DFT results

Formula, Space group, System, Method, Calculated band gap [eV]
hexagonal BaRh3Sn2, P6/mmm, under biaxial strain of -3% in the (11-20) plane, LDA, 0.0